First-principles data

crystal, space group, case, functional, remark, isotropic ⁵¹V hyperfine coupling a [MHz], axial ⁵¹V hyperfine coupling b (A∥ = a + 2b) [MHz]
4H-SiC, P63mc, "Cl on C's site next to vanadium (V, which isn't a vacancy) on Si's site, 4H polytype, charge +1, spin 3/2, on the quasi-cubic site of C and the quasi-cubic site of Si, about Cs symmetry, nucleus: V with 4 C at 1.98 to 2.43 Å and 1 Cl at 2.35 Å, part of the defect and with the most spin", DD-PBE0 on HSE06 geometries, "transition-metal guests' couplings missed their lab check; the orbital term is left out, and may be large", -66.4, 26.8